1. Zr2V2CuAg3Ga8 (space group Fmm2, No. 42): DFT-r2SCAN mean distance from Ag to its 12 nearest neighbours 2.834 Å
2. NiCu3Ag3Zn (space group Amm2, No. 38): DFT-r2SCAN mean distance from Ag to its 12 nearest neighbours 2.716 Å
3. Ni4CuAg2 (space group Cmcm, No. 63): DFT-r2SCAN mean distance from Ag to its 12 nearest neighbours 2.686 Å
4. Ag3Au3In2 (space group C2, No. 5): DFT-r2SCAN mean distance from Ag to its 12 nearest neighbours 2.963 Å, mean distance from Au to its 12 nearest neighbours 2.963 Å